r2SCAN+SOC gives aluminum-site mercury (Hg_{Al}) in YCu2Al3 intermetallic [No. 191] (1 out of 18) a near-Fermi-level density of states (DOS, window half-width ≈ 0.4 eV) of 0.245 states/eV per atom.
PET-OMAD-S (machine-learned potential) gives La4PdPS2 [P2/m] a formation enthalpy of -1.62 eV atom⁻¹.
BEEF-vdW gives tellurium-site arsenic (As_{Te}) (site 1 of 4) in Sn3Ge4S3Te4 [No. 8] (doped with 25% arsenic) a calculated energy of the lowest unoccupied state relative to the highest occupied state of 0.000 eV.
r²SCAN gives a (110) slab of Co2PtNiAl2 intermetallic [No. 99] (slab thickness = 7.9 Å) a surface energy per unit area of 2.04 J m-2.